HSE06, of the electrons alone, at long wavelengths run on MgCaO2 (P-4m2) finished: birefringence = 0.020, refractive index = 1.703
r2SCAN+rVV10 run on CdMg2S3 (Cmc2_1), temperature: 300 finished: lattice thermal conductivity along c at 300 K by the Boltzmann equation in r2SCAN = 9.39 W/(m K)